Simulation summary

hybrid DFT (HSE06) predicts that As_N (site 4 of 4) in monoclinic Mg2N4SiSn (No. 4) (sublattice concentration 1/16) has an energy of substitution of 2.26 eV.
optPBE-vdW gives Ag_Pt in tetragonal CuPdPtSn (No. 119) (sublattice concentration 1/8) (remark: doubtful: it includes the strain energy of another functional's geometry) an energy of substitution of 1.06 eV.
DFT (r2SCAN) predicts that S substituting for Sb (site 2 of 2) in Ga2PSb (P3m1) (1 in 8) (remark: doubtful) has an energy of substitution of -0.37 eV.
DFT (r2SCAN) gives Sr_Ti (next to 10 Pd and 4 Ti) in tetragonal Pd5Ti3 (No. 123) (sublattice concentration 1/12) an energy of substitution of 2.38 eV.
DFT (LDA) gives Si_Al in tetragonal AlPt3 (No. 140) (sublattice concentration 1/8) (remark: doubtful: it includes the strain energy of another functional's geometry) an energy of substitution of 0.82 eV.
DFT (PBEsol) predicts that S_O (site 2 of 2) in six-layer hexagonal BaO3Ru (sublattice concentration 1/18) has an energy of substitution of 2.93 eV.
DFT (r2SCAN) predicts that Sn_Sb in rhombohedral Al2In2P3Sb (No. 160) (sublattice concentration 1/4) has an energy of substitution of 0.48 eV.
DFT (PBEsol) predicts that P substituting for Ge (site 2 of 3) in Sn2Ge3Si7 (Pm) (1 in 6) (remark: doubtful) has an energy of substitution of 0.39 eV.
r2SCAN+rVV10 gives Cu_Rh in A15 Cr3Rh (No. 223) (sublattice concentration 1/8) an energy of substitution of 0.52 eV.
DFT (r2SCAN) gives Ga_Si in monoclinic KLaSe4Si (No. 4) (sublattice concentration 1/4) an energy of substitution of 0.96 eV.
GAM predicts that Mo_Al in B1 AlN (sublattice concentration 1/27) has an energy of substitution of 3.61 eV.
DFT (r2SCAN) gives I_S in tetragonal ordered HgS0.5Te0.5 (No. 122) (sublattice concentration 1/8) an energy of substitution of 0.07 eV.
BEEF-vdW predicts that Ag substituting for Cu in L12 AuCu3 (Pm-3m) (1 in 24) has an energy of substitution of 0.28 eV.
r2SCAN+SOC predicts that Hf_Ta in tetragonal Mo2TaTi (No. 123) (sublattice concentration 1/8) has an energy of substitution of 0.63 eV.
r2SCAN+rVV10 predicts that Zn substituting for Cu (next to 3 Ag and 9 Cu) in Ag3Cu2 (R-3m) (1 in 16) (remark: doubtful: it includes the strain energy of another functional's geometry) has an energy of substitution of -0.40 eV.
LAK gives As substituting for Si in Mg2SiO4 (P-3m1) (1 in 6) (remark: doubtful: it includes the strain energy of another functional's geometry) an energy of substitution of 6.61 eV.
r2SCAN+rVV10 predicts that Br_Se (6-fold site) in rhombohedral Sb10Se3 (No. 166) (sublattice concentration 1/12) (remark: doubtful: it includes the strain energy of another functional's geometry) has an energy of substitution of 0.23 eV.
DFT (LDA) gives Cr substituting for Mn in Mn3Al9Si (P63/mmc) (1 in 6) (remark: doubtful: it includes the strain energy of another functional's geometry) an energy of substitution of 0.40 eV.
hybrid DFT (HSE06) predicts that Mg_Al in B20 AlPt (sublattice concentration 1/16) has an energy of substitution of 0.95 eV.
AM05 gives Pb substituting for Bi in Sr3Pd4Bi2Sb2 (P-3m1) (1 in 8) (remark: doubtful: it includes the strain energy of another functional's geometry) an energy of substitution of 0.05 eV.
PET-OMat-S (machine-learned potential) predicts that As_Te (site 1 of 2) in monoclinic ordered CdSe0.6Te0.4 (No. 8) (sublattice concentration 1/6) has an energy of substitution of 1.24 eV.
SevenNet-0 (machine-learned potential) predicts that Ge substituting for Pd in kotulskite (PdTe) (P63/mmc) (1 in 16) has an energy of substitution of 0.70 eV.
hybrid DFT (HSE06) predicts that Zr_Hf (8-fold site) in hexagonal Hf5Ir3 (No. 193) (sublattice concentration 1/20) has an energy of substitution of 0.05 eV.
hybrid DFT (HSE06) predicts that Sb_Pb in monoclinic CdPbSn2Te4 (No. 10) (sublattice concentration 1/4) (remark: doubtful: it includes the strain energy of another functional's geometry) has an energy of substitution of 1.17 eV.